{"formula": "Pb5 S1 Se2 Te2", "sg": "I4mm, tetragonal", "xc": "CAM-B3LYP+SOC", "calculated Eg [eV]": 2.60}
{"formula": "Ca1 Cl1 I1", "sg": "C2/m, monoclinic", "case": "-1.5% axial strain in the [001] direction", "xc": "rVV10", "lowest ω_opt(Γ) (< 0 if imaginary) [cm-1]": 41.35}
{"formula": "In2 N4 Sc1 Y1", "sg": "C2/m, monoclinic", "case": "(001) in-plane biaxial strain of -2.4%", "xc": "r2SCAN+rVV10", "atomic volume [Å³ per atom]": 12.3}
{"formula": "Zr2TiCu2In3", "sg": "Amm2", "xc": "HSE06 hybrid DFT", "electronic density of states near the Fermi level (within about 0.2 eV) [states/eV per atom]": 0.320, "degree of spin polarisation around EF [%]": -21.12, "largest on-site spin moment [μB]": 0.866}
{"formula": "Mg5 S4 Te1", "sg": "I-4m2, tetragonal", "case": "(001) in-plane biaxial strain of -1%", "xc": "r2SCAN+D3(BJ)-ATM", "calculated Eg [eV]": 2.18}
{"formula": "rock salt CdS", "sg": "Fm-3m, cubic", "case": "-1% axial strain in the [111] direction", "xc": "PBEsol+D3", "ΔE vs. the undeformed cell [meV/atom]": 0.577, "uniaxial stress (+ tensile, − compressive) [GPa]": -0.922}
{"formula": "B1 Ca1 Co2 P1", "sg": "I4mm, tetragonal", "xc": "DFT-LDA", "calculated Eg [eV]": 0.00}
{"formula": "V3B4", "sg": "Immm", "xc": "PET-OMAD-S (machine-learned potential)", "remark": "without LO-TO splitting", "highest Γ-point phonon frequency [cm-1]": 892}
{"formula": "Ca3 Cd2 Se4 Te1", "sg": "Cm, monoclinic", "xc": "SevenNet-l3i5 (machine-learned potential)", "B0 [GPa]": 39}
{"formula": "Al4 As3 Ga1 N2", "sg": "R3m, rhombohedral", "xc": "rev-vdW-DF2", "remark": "doubtful: it includes the strain energy of another functional's geometry", "ΔHf [eV per atom]": -0.43}
{"formula": "Co1 In1 Ir1 Ti1", "sg": "F-43m, cubic", "xc": "DFT (PBEsol)", "B0 [GPa]": 200}
{"formula": "Al1 Ca1 Ni4", "sg": "F-43m, cubic", "xc": "OFR2", "electronic density of states near the Fermi level (within about 0.2 eV) [states/eV per atom]": 0.725}
{"formula": "P1 Sc2 Sn1", "sg": "Cmcm, orthorhombic", "xc": "DFT (PBEsol)", "lowest ω_opt(Γ) (< 0 if imaginary) [cm-1]": 64.64}
{"formula": "Cd1 N4 Sc2 Si1", "sg": "I-42m, tetragonal", "case": "pressurized to 10 GPa", "xc": "r2SCAN meta-GGA", "lattice parameter a [angstrom]": 4.797, "c [angstrom]": 8.625, "calculated density [g/cm^3]": 4.793, "mean nearest-neighbour (NN) spacing [angstrom]": 1.880, "⟨d⟩ from the Sc site to its 4 NNs [angstrom]": 2.058}
{"formula": "Sb1 Sc1 Se1", "sg": "P4/nmm, tetragonal", "case": "+4.5% axial strain in the [001] direction", "xc": "r2SCAN+SOC", "electronic density of states near the Fermi level (within about 0.2 eV) [states/eV per atom]": 0.420, "uniaxial stress (+ tensile, − compressive) [GPa]": 3.822}
{"formula": "Co1 Eu1 Ge3", "sg": "I4mm, tetragonal", "xc": "PBEsol+U+SOC", "electronic density of states near the Fermi level (within about 0.2 eV) [states/eV per atom]": 0.403, "largest on-site spin moment [μB]": 6.638, "largest orbital moment magnitude on any atom [μB]": 0.088}
{"formula": "Mn1 O1", "sg": "Cmc21, orthorhombic", "case": "(001) in-plane biaxial strain of -3%", "xc": "LDA+U", "net magnetic moment μ [μB/atom]": 0.00}
{"formula": "Al1 Ta1", "sg": "P-6m2, hexagonal", "xc": "HSE06 hybrid DFT", "electronic density of states near the Fermi level (within about 0.2 eV) [states/eV per atom]": 0.332, "average Fermi velocity [10⁵ m/s]": 7.103}
{"formula": "Mn10 Pb1 Si1", "sg": "C2/m, monoclinic", "xc": "DFT (PBEsol)", "remark": "doubtful", "ΔHf [eV per atom]": 0.08}
{"formula": "Hg1 Mg3 Te4", "sg": "Pm, monoclinic", "case": "with the lattice vectors of Cd3HgTe4", "xc": "evGW0@r2SCAN", "calculated Eg [eV]": 2.12}
{"formula": "O1 Rb1", "sg": "Cmce, orthorhombic", "xc": "r2SCAN+D3(BJ)-ATM", "highest phonon frequency at q = 0 for the cell used in the calculation [cm-1]": 834.6}
{"formula": "Ir1 Sr2 Zn1", "sg": "Cm, monoclinic", "xc": "r2SCAN meta-GGA", "electronic density of states near the Fermi level (within about 0.4 eV) [states/eV per atom]": 0.564}
{"formula": "AcGaF6", "sg": "R-3m", "xc": "r2SCAN meta-GGA", "ΔHf [eV per atom]": -3.74}
{"formula": "Ga4Al3As3Sb4", "sg": "R3m", "xc": "HSE06 hybrid DFT", "calculated Eg [eV]": 0.25}
{"formula": "Hf2 Ir9 Ti1", "sg": "P-3m1, trigonal", "xc": "r2SCAN meta-GGA", "atomic volume [Å³ per atom]": 15.0}
{"formula": "Ba1 Si2", "sg": "P4332, cubic", "xc": "vdW-DF3-opt2", "lowest ω_opt(Γ) (< 0 if imaginary) [cm-1]": 56.12}
{"formula": "Al2 Hf1 V1", "sg": "P4/mmm, tetragonal", "xc": "MACE-MPA-0 (machine-learned potential)", "G_VRH [GPa]": 63.63, "Hill Young's modulus EH [GPa]": 164.6, "elastic stiffness constant C11 [GPa]": 217.2, "elastic stiffness constant C12 [GPa]": 68.57, "elastic stiffness constant C13 [GPa]": 111.3, "elastic stiffness constant C33 [GPa]": 179.1}
{"formula": "Al1 Cu2 V1", "sg": "Fm-3m, cubic", "xc": "DFT (PBEsol)", "ΔHf [eV per atom]": -0.04}
{"formula": "Br1 Cs1 F2", "sg": "Pnnm, orthorhombic", "case": "pressurized to 4 GPa", "xc": "DD-r2SCANH", "calculated Eg [eV]": 7.21}
{"formula": "Li2InGaO4", "sg": "I-4", "xc": "PET-OMat-S+D3(BJ) (machine-learned potential)", "atomic volume [Å³ per atom]": 11.9}
{"formula": "PbSb2O6-type CaSb2O6", "sg": "P-31m", "case": "-3% biaxial strain in the (0001) plane", "xc": "HSE06@PBE", "calculated direct band gap [eV]": 5.430}
{"formula": "BaLaCu4", "sg": "P6/mmm", "case": "on the lattice of BaLaZn4", "xc": "DFT (PBEsol)", "remark": "without LO-TO splitting", "highest Γ-point phonon frequency [cm-1]": 124}